DFT results

formula; system; method; remark; result
β-silicon nitride; nitrogen self-interstitial (N_i), overall spin moment 1 μB when the defect charge is +2, 0 μB when it is +1; HSE06; "from an extrapolated curve; such barriers missed their lab check, and real ones can be far lower"; nonradiative hole capture barrier in the Marcus approximation, charge state +1 before capture 0.21 eV
the gas-phase dissociative electron attachment e⁻ + Si(OSiH3) → Si + SiH3O⁻; -; B2GP-PLYP-D3(BJ)//ωB97X-D3(BJ); not checked against measurements; thermochemical reaction threshold ΔE(0 K) 2.06 eV
isolated neutral Na–Rb atom pair; lowest state found, E(AB) − E(A) − E(B); scalar-relativistic r2SCAN; not checked against measurements; two-body interaction energy at 3 Å separation -0.204 eV
amorphous SiO2 with 4.1 Si-CH3 per nm²; etch step (*O)3Si(CH3) + HCl(g) → (*O)3SiCl + CH4(g) (HCl replacing CH3), at the Si that starts bonded to O at 1.62, O at 1.64, O at 1.67 and C at 1.85 Å, whose 1.85 Å bond breaks, 1.45 nm² cell; transition-state theory on HSE06-D3(BJ)//r2SCAN+rVV10; "r2SCAN+rVV10 missed its lab check on barriers; may include the release of crowding strain; one patch of a glass that a learned potential made; one site of one small amorphous model"; "log10 of the elementary-step rate per free surface site in s⁻¹ from the gas at p = 1 Torr and T = 25 °C -25.9; log10 of the elementary-step rate per free surface site in s⁻¹ from the gas at p = 1 Torr and T = 250 °C -13.7; log10 of the elementary-step rate per free surface site in s⁻¹ from the gas at p = 1 Torr and T = 600 °C -7.1; log10 of the forward rate constant (s⁻¹) at 25 °C, starting from the adsorbed reactant -21.6; log10 of the forward rate constant (s⁻¹) at 250 °C, starting from the adsorbed reactant -7.3; log10 of the forward rate constant (s⁻¹) at 600 °C, starting from the adsorbed reactant 0.2"
amorphous In-Zn oxide (In:Zn = 1:3); "O atom (bonded to 1 In and 3 Zn; 3.57 Å from the defect) at interstitial H (charge -1; as a hydroxyl; nearest metals Zn at 2.3 Å, Zn at 2.4 Å, Zn at 2.5 Å, Zn at 2.7 Å and Zn at 2.9 Å)"; r2SCAN; "not checked against measurements; a learned potential made the glass; it may ionize in a larger cell; metals trap two of the electrons, and in HSE06 such forms are almost never as stable as charge +1; includes a lasting rearrangement of the glass; without the cell's charged background, about 0.2 eV higher per unit of positive charge; with the core hole its sign may differ"; "O 1s binding energy shift in the initial-state approximation, relative to the O mean in the pristine film 0.04 eV; O 1s binding energy shift in the initial-state approximation, relative to the same atom without the defect 0.47 eV"
amorphous Ga2O3; O atom (neighbours Ga at 1.86 Å (which has 4 O), Ga at 1.89 Å (5 O), Ga at 1.94 Å (5 O)), defect-free, quenched sample 1; LAK ΔSCF on r2SCAN geometries; "not checked against measurements; a learned potential made the glass"; O 1s core-level shift (CLS) from the mean O binding energy in the pristine film 0.39 eV
clean Si(001)-2×1; "reaction SbCl3(g) → SbCl2* + Cl* (dissociative adsorption; the two halves go to the two atoms of one dimer) at whichever two nearby dimer atoms give the lowest path (bare Si and bare Si), 2.36 nm² cell"; r2SCAN+rVV10; not checked against measurements; "precursor-state adsorption energy before reaction (negative = bound) -0.83 eV; energy of the product relative to the separated reactants -3.16 eV"
adlayer of iPr-amd on Ni/Si-terminated NiSi(010) (axes b < a < c); 1.73 nm² cell, iPr-amd: N,N'-diisopropylacetamidinate; rev-vdW-DF2; not checked against measurements; "average formation energy ΔE_form per adsorbed species at 0.6 adsorbates/nm², with gaseous CH4, NH3 and H2 as references 4.45 eV; average formation energy ΔE_form per adsorbed species at 1.2 adsorbates/nm², with gaseous CH4, NH3 and H2 as references 4.58 eV; average formation energy ΔE_form per adsorbed species at 1.7 adsorbates/nm², with gaseous CH4, NH3 and H2 as references 4.89 eV"